compound & symmetry & theory & result & observed \\
\hline
BaZnF4 & Cmc21 & r²SCAN & density 5.21 g/cm³; energy above competing phases 2 meV/atom; cohesive energy 4.58 eV/atom & - \\
VBr2 & P-3m1 & r2SCAN+rVV10 & density 4.64 g/cm³; cohesive energy 3.91 eV/atom & density 4.58 g/cm³ (hexagonal), cohesive energy 3.81 eV per atom (heats of formation) \\
Li2FeSbO6 & R3 & r2SCAN+U & density 4.62 g/cm³; energy above competing phases 106 meV/atom & - \\
Rb2CrF5 & Cmcm & r²SCAN & density 3.55 g/cm³; energy above competing phases 20 meV/atom; cohesive energy 4.31 eV/atom & - \\